Computed values

Mo3Cr3Ga2 in #25 by r2SCAN => Fermi-level density of states 0.47 per eV per atom
MgNi2Ga in #123 by r2SCAN => Fermi-level density of states 0.53 per eV per atom
Ca3Cu2Au4 in #12 by r2SCAN => Fermi-level density of states 0.33 per eV per atom
Ba2Au3Zn5 in Ibam by r2SCAN => Fermi-level density of states 0.49 per eV per atom